1. NH$_2$/NH-terminated β-Si$_3$N$_4$(0001) with 6.0 NH$_2$ nm⁻² and 6.0 NH nm⁻², surface N atom (bonded to H and Si, and to Si of the adsorbate; donating an H bond to N; level with the adsorbate-free surface's top heavy atom) beside the adsorbed product of the step N-H* + Si2Cl6 → N-Si(SiCl3)Cl2* + HCl (SiCl3 = trichlorosilyl), adsorbate coverage of 0.67 per nm²: r²SCAN on r²SCAN+rVV10 geometries (remark: the product may have lower forms) Bader charge of N (ground state) -2.04 e, Bader charge of N (with the core hole, counting its charge) -1.60 e